First-principles data

Within r2SCAN+rVV10, the reaction O-SiH3* + HCOOH → O-SiH2(O2CH)* + H2 (co-reactant's ligand exchange; following O-H* + SiH3(NiPr2) → O-SiH3* + HNiPr2; the grafted Si is bonded to one O of the surface) on α-cristobalite SiO₂(101) with a single-silanol surface concentration of 4.9 × 10¹⁴ cm⁻² (lateral cell size 1.63 nm²) is found to have an ε_HOMO of the product slab relative to the vacuum level after removal of any volatile product of -7.46 eV, a lowest unoccupied energy level of the product slab with respect to vacuum, without any gaseous by-product of -1.61 eV and an outward dipole moment change Δμ per cell after the reaction step, relative to the surface before it, excluding any gas-phase product of 0.06 e Å.

Within RPBE//rev-vdW-DF2, CH₃CH₂I on Ru(0001) with 1.3 hfac nm⁻² preadsorbed (1.59 nm² cell, hfac: hexafluoroacetylacetonate) (remark: the same calculation in rev-vdW-DF2 missed its lab check on clean surfaces) is found to have an Ead (negative = bound) of -0.59 eV.

intermediate 1 in the cleavage of the Si-Si bond of SiF₃-SiH(SiH₃)₂, a cluster model of silicon, by F⁻ in water (3 further explicit waters, etchant at 1 mol/L, associative path; at this point: adduct) was studied in B3LYP-D4/C-PCM, where its length of the Si–Si bond to the leaving group equals 2.343 Å.

gaseous GeMe(OH) (name: hydroxo(methyl)germanium) was studied in binary-encounter-Bethe (BEB) theory on G0W0 levels//ωB97X-D3(BJ) (remark: not checked against measurements), where its total electron impact ionisation cross-section at 70 eV equals 9.01 Å², its total electron impact ionisation cross-section at 100 eV equals 8.67 Å², its total electron impact ionisation cross-section at 200 eV equals 6.79 Å², its total electron impact ionisation cross-section at 500 eV equals 3.94 Å² and its total electron impact ionisation cross-section at 1000 eV equals 2.38 Å².

Within DD-PBE0 on HSE06 geometries, Sb at a substitutional site paired with Se at a substitutional site in silicon-I (charge 0, spin 1/2, about C3v symmetry, nucleus: Si with 4 Si at 2.36 Å, 4.46 Å from the atom with the most spin, mean of 3 alike) (remark: probably depends on the cell's size; the isotropic part lacks core polarization) is found to have a ²⁹Si isotropic hyperfine coupling constant of -15.2 MHz and a ²⁹Si dipolar hyperfine coupling T (A∥ = a_iso + 2T) of 0.08 MHz.

A Mg interstitial defect in baddeleyite-type hafnium oxide (1 × 10²⁰ defects per cm³ in the +2 charge state, phonon-carrier scattering not included, axes chosen so that a < b < c) was studied in r2SCAN + T-matrix and Boltzmann transport (remark: this method missed its lab check on dopants that give free carriers; the defect's scattering is probably a little low; the host's anharmonic force constants fit less well than usual), where its lattice contribution to the thermal conductivity parallel to a at 300 K equals 10.9 W/mK, its b-axis lattice thermal conductivity κ_lat at 300 K equals 11.8 W/mK and its phonon thermal conductivity normal to the (001) plane at 300 K equals 9.31 W/mK.

Within PBEsol ΔSCF on r2SCAN+rVV10 geometries, an O atom (bonded to C; O-C 1.13 Å) of intact adsorbed Mo(CO)6 on bare (0001) face of beta-Si₃N₄ (adsorbed at a surface density of 0.67 × 10¹⁴ per cm²) (remark: not checked against measurements; the surface is metastable, as it has a lower form; at best metastable, as a reacted form is lower; less sure, as electrons probably drifted into a level that the hole pulls down) is found to have a core-level O 1s binding-energy shift relative to O bonded to C in gaseous hexacarbonylmolybdenum of -0.07 eV.

silicon–carbon bond scission by the NH₂O⁻ ion in water for SiC or SiCO modeled as the cluster Si(OH)F₂-CH₂SiH₃ (with 3 extra explicit water molecules and 1 M etchant, via an associative route) was studied in ωB97M-V/C-PCM//B3LYP-D4 (remark: this method missed its lab check; the change with temperature is unreliable), where its log₁₀(k_TST/s⁻¹) per bond (80 °C, [etchant] = 1 M) equals -5.4.

A Zn atom (bonded to 4 O; 2.41 Å from the defect) at interstitial H (charge -1; as a hydroxyl; nearest metals Zn at 2.4 Å, Zn at 2.4 Å, Zn at 2.5 Å, Zn at 2.6 Å and Ga at 2.7 Å) in amorphous Ga-Zn-O with Ga:Zn = 1:1 was studied in HSE06 on r2SCAN geometries (remark: such values missed their lab check; a learned potential made the glass; metals trap two of the electrons; includes a lasting rearrangement of the glass; the sign means little, as η is near 1), where its electric quadrupole interaction constant C_Q(⁶⁷Zn) equals 15.7 MHz.

AlEt3 adsorbed on bare AlN(10-10) (coverage 1.08 per nm², reacted: split into AlC4H10 (on Al and N) and C2H5 (on Al), 1 Al-C bond opened) was studied in r2SCAN+rVV10 (remark: not checked against measurements; counts from the monomer, though the vapour can be largely dimers; other products may be lower), where its energy of reactive adsorption from the gas phase, negative for exothermic adsorption equals -4.03 eV.

Mn at the Si position in 3C-silicon carbide (No. 216) (3C polytype, charge 0, spin 3/2, about Cs symmetry, nucleus: Si with 4 C at 1.88 to 1.89 Å, 3.09 Å from the atom with the most spin, mean of 2 alike, the lower in isotropic coupling's size of 2 such) was studied in r2SCAN on HSE06 geometries (remark: the isotropic part lacks core polarization), where its ²⁹Si isotropic hyperfine coupling constant equals -10.7 MHz and its ²⁹Si dipolar hyperfine coupling T (A∥ = a_iso + 2T) equals -0.75 MHz.

manganese-doped P6₃mc ZnO with 1.39% substitution on the zinc sublattice (5.9×10²⁰ dopant atoms/cm³) (neutral dopants in a periodic supercell, undoped r2SCAN lattice parameters, without SOC) was studied in TASK on r2SCAN geometries (remark: not checked against measurements), where its M_rms·V_cell for dopant scattering of electrons (q = 0.40 Å⁻¹, states 0.54 eV from Ec) equals 33 eV Å³.

Within r2SCAN molecular dynamics, the recoil ejection of Mo from the surface of monolayer MoS₂ with F substituting for S at 2.9 per nm² (θ = 0° kick along the outward normal to Mo, anchored by 3 Mo-S and 3 Mo-F bonds, 1.51 Å below the highest atom, 1.40 nm² cell, 0 K) (remark: not checked against measurements) is found to have an estimated kinetic energy of outward center-of-mass motion of escaped MoF₂ for a recoil of 9.517 eV of 0.16 eV, an estimated kinetic energy of outward center-of-mass motion of escaped MoF₃ for a recoil of 10.84 eV of 0.97 eV, an estimated kinetic energy of outward center-of-mass motion of escaped MoF₃ for a recoil of 11.83 eV of 1.55 eV and an estimated kinetic energy of outward center-of-mass motion of escaped MoF₂ for a recoil of 13.13 eV of 2.06 eV.

A Zn atom (bonded to 5 O; 2.88 Å from the defect) at an O vacancy (charge +2; the missing O was bonded to 4 Zn; nearest metals Zn at 2.5 Å, Zn at 2.6 Å, Zn at 2.6 Å, Zn at 2.9 Å and Zn at 3.0 Å) in amorphous indium gallium zinc oxide with an atomic ratio of In:Ga:Zn = 5:1:6 was studied in DFT (r2SCAN) (remark: such values missed their lab check; a learned potential made the glass), where its electric quadrupole interaction constant C_Q(⁶⁷Zn) equals 23.8 MHz and its quadrupolar asymmetry parameter ηQ equals 0.69.

Within DFT (r2SCAN), an O atom (bonded to 3 In and 1 Ga; to 2 In and 1 Ga without the defect; 3.78 Å from the defect) at an O vacancy (charge +2; the missing O was bonded to 3 In and 1 Ga; nearest metals In at 2.3 Å, Ga at 2.4 Å, In at 2.6 Å, In at 2.8 Å and In at 3.8 Å) in amorphous In-Ga-O with In:Ga = 1:1 (remark: not checked against measurements; a learned potential made the glass; without the cell's charged background, about 0.2 eV higher per unit of positive charge; with the core hole its sign may differ) is found to have an O 1s BE shift (initial state only) vs. mean O BE of the defect-free film of 0.26 eV and an initial-state O 1s core-level binding energy shift relative to the same atom in the defect-free structure of 0.29 eV.

Within r2SCAN+rVV10//rev-vdW-DF2, PF₂* → PF* + F* on Co/Si-terminated CoSi₂(110) (remark: not checked against measurements) is found to have a reaction energy with each species adsorbed separately of -0.54 eV.

cubic ZnS (F-43m) with I at 6.25% of the S positions and a dopant density of 1.6 × 10²¹ /cm³ (neutral dopants in a periodic supercell, undoped r2SCAN lattice parameters, without SOC) was studied in LAK on r2SCAN geometries (remark: the same calculation in HSE06 missed its lab check), where its computed change in Eg on adding as many electrons to the undoped host in jellium equals 0.001 eV.

Within r2SCAN on HSE06 geometries, N at the O position paired with Y at the Zr position in monoclinic zirconia (q = +3, S = 1/2, 3-fold coordinated O site with a mean Zr–O distance of 2.09 Å, approximate C1 symmetry) is found to have a combined contribution of all nitrogen atoms to the net spin magnetisation of 0.63 electrons, a combined contribution of all oxygen atoms to the net spin magnetisation of 0.35 electrons, a combined contribution of all yttrium atoms to the net spin magnetisation of 0.00 electrons and a combined contribution of all zirconium atoms to the net spin magnetisation of 0.02 electrons.

Within PBE0-D3(BJ) on r2SCAN+rVV10 geometries, the reaction Si-H + CH3OH → Si-OCH3 + H2 of one molecule with one Si-H bond in hydrogenated amorphous silicon, with 10% H (modelled as H12Si108) (at one 1.5 Å bond picked for a low transition state, with the attacked Si bonded to H at 1.50, Si at 2.35, Si at 2.45 and Si at 2.49 Å, and the leaving H to 1 Si) (remark: a learned potential made the glass) is found to have a computed gamma-point energy gap of the simulation cell before exposure to the molecule of 2.33 eV, a computed HOMO–LUMO gap of the reactant-complex cell at Γ of 2.34 eV, a computed zone-centre energy gap of the cell at the reaction's saddle point of 1.84 eV and a computed Γ–Γ gap of the periodic cell in the product configuration of 2.35 eV.

Within DFT (r2SCAN), Cu diffusion along the Σ11 symmetric tilt grain boundary of fcc Rh with boundary plane (113) and tilt axis [11̄0] (remark: this method missed its lab check) is found to have a solute segregation energy from the preferred site in bulk rhodium (negative for binding) of -0.13 eV.

Within HISS, Ge at the Mg position in B1 magnesium oxide (spin magnetic moments of 0 and 1 μB in charge states +2 and +1, respectively) (remark: one charge is never the lowest (negative U); this method missed its lab check) is found to have a (2+/+) double donor level above the valence band of 5.38 eV and a (2+/+) double donor level below the conduction band of 2.43 eV.

Within rev-vdW-DF2, Nb_Al in CoAl(110) (top surface layer, Al/Co-terminated) (remark: this method missed its lab check on pure metals) is found to have a reaction energy ΔE for host + Nb(s) → Nb-substituted host + Al(s) of 0.64 eV and an E_segr from a like site at 4.1 Å depth to this site (negative if exothermic) of -0.25 eV.

Au-for-Ta substitution in amorphous Ta₃₉Al₁₄N₄₇ (site average) was studied in PBEsol on r2SCAN geometries (remark: not checked against measurements; a learned potential made the glass), where its ΔE_sub, reference: bulk Au, bulk Ta equals 2.69 eV.

Within BEEF-vdW on rev-vdW-DF2 geometries, an ordered monolayer of the sulfonic acid C12H26O3S (R-SO3H → RSO3* + H*, R = dodecyl, H* on a surface anion) on bare α-Al₂O₃(11̄02) slab (molecules packed at 2.74 per nm², 2 to a cell) (remark: not checked against measurements) is found to have a reaction energy per molecule relative to the uncoated surface and gas-phase molecules (negative = favorable) of -3.69 eV.

Within RPBE//rev-vdW-DF2, the dissociation of adsorbed SiFCH₃ into adsorbed SiCH₃ and F on Mo/Si-terminated tetragonal MoSi₂(110) is found to have a barrier height from the adsorbed reactant to the transition state of 0.56 eV.

Within ωB97M-V/C-PCM//B3LYP-D4, the aqueous cleavage of the Si-C bond of Si(OH)2F-CH2SiH3 (a cluster model of SiC or SiCO) by water (helped by ethylenediamine) (3 further explicit waters, etchant at 1 mol/L, associative path) (remark: this method missed its lab check) is found to have a ΔG‡ at 25 °C (maximum rise in G from the reactants or any prior minimum) of 124.8 kJ mol⁻¹ and a log₁₀(k_TST/s⁻¹) per bond (25 °C, [etchant] = 1 M) of -9.1.

O interstitial near the amorphous HfO₂/amorphous SiO₂ interface (depth of 3.4 Å in amorphous HfO₂ from interface 2, 2 O neighbor(s) in charge state +2, 4 Hf neighbor(s) in charge state -2) was studied in hybrid DFT (HSE06) (remark: one site in one model; a metastable level; the glass itself may hold the carrier; its depth differs with its charge; this method missed its lab check), where its +1/0 trap level above the valence band edge of amorphous HfO₂ equals 0.10 eV, its E_CBM(a-HfO₂) − ε(+1/0) equals 5.45 eV, its +1/0 trap level above the valence band edge of amorphous SiO₂ equals 0.62 eV and its E_CBM(a-SiO₂) − ε(+1/0) equals 6.85 eV.

α-Ga2O3 (R-3c) with Ta on 6.25% of the Ga sites (2.6×10²¹ cm⁻³) (periodic array of neutral dopants, at the undoped r2SCAN lattice) was studied in DFT (r2SCAN) (remark: the same calculation in HSE06 missed its lab check; dopant states pin the Fermi level, so the carrier count is an estimate), where its relative change in optical effective mass due to spin-orbit coupling for the undoped host with rigid bands at the same electron density equals 0.0 %.

Mg on Ti's site next to a vacancy of O in rutile TiO2 (P42/mnm) (charge +1, spin 1/2, about C1 symmetry, nucleus: Ti with 5 O at 1.75 to 1.99 Å, 1.99 Å from the atom with the most spin) was studied in DD-PBE0 on HSE06 geometries (remark: this charge is never the stable one), where its isotropic hyperfine parameter a for ⁴⁷Ti equals 4.31 MHz, its A_dip(⁴⁷Ti) (A∥ = A_iso + 2A_dip) equals -0.17 MHz, its quadrupole coupling constant eQV_zz/h for titanium-47 equals 54.0 MHz and its integrated spin magnetization in the atom's Voronoi volume equals -0.031 electrons.

Within rev-vdW-DF2, an ordered monolayer of the sulfonic acid C4H10O3S (R-SO3H → RSO3* + H*, R = butyl, H* on a surface anion) on uncoated GaN(101̄0) substrate (molecules packed at 4.06 per nm², 2 to a cell) is found to have a number of gauche defects in the tails of 0 per cell, an average number of molecule–surface bonds of 1.5 per molecule and an average adsorbate–substrate bond length d(O–Ga) of 1.96 Å.

The etch reaction LaCl3(s) + HNMe2(g) → LaCl2(NMe2)(g) + HCl(g) of LaCl₃(s) (P63/m) was studied in r2SCAN+rVV10, where its net reaction energy per atom removed equals 4.75 eV.

BP (F-43m) with Si on 1.56% of the B sites (6.7×10²⁰ cm⁻³) (periodic array of neutral dopants, at the undoped r2SCAN lattice, no spin-orbit coupling) was studied in LAK on r2SCAN geometries (remark: the same calculation in HSE06 missed its lab check), where its computed doping-induced change in the separation of the host-like conduction and valence band edges equals -0.051 eV.